Simulation summary

1. w-aluminum nitride, Hf incorporated on the Al sublattice complexed with Ge incorporated on the Al sublattice (Hf_Al–Ge_Al), charge +1, spin 1/2, about C1 symmetry, nucleus: Al with 4 N at 1.87 to 1.90 Å, 3.15 Å from the atom with the most spin: r²SCAN on HSE06 geometries (remark: this charge is never the stable one; the isotropic part lacks core polarization) ²⁷Al isotropic hyperfine coupling constant 19.5 MHz, axial part b of the aluminum-27 hyperfine interaction (A∥ = A_iso + 2b) 1.54 MHz